Simulation summary

formula	symmetry	method	result
MoW<sub>2</sub>Te<sub>2</sub>Se<sub>4</sub>	Amm2, No. 38	r2SCAN+D4	crystal density 7.62 g/cm^3; formation energy with respect to competing phases 53 meV/atom
ZrKRb<sub>2</sub>OF<sub>5</sub>	I4mm, No. 107	crystal optics for second-harmonic generation (r2SCAN's bands, shifted to HSE06's gap)	min. phase-matched λ<sub>2ω</sub> 338 nm; Δn(1064 nm) 0.040